Simulation summary

We ran SevenNet-l3i5 (machine-learned potential) on A15 AuTa3 and found that its enthalpy of formation is -0.02 eV per atom.
When ZrCuSn intermetallic (space group No. 186) (biaxially strained by +0.5% in the (0001) plane) is calculated with MGGAC, the density of electronic states g(E) within roughly 0.2 eV on either side of the Fermi level is 0.347 states/eV per atom.